First-principles data

Within HSE06@PBE, Br₃Sb (space group C2/m) is found to have a calculated band gap of 2.86 eV.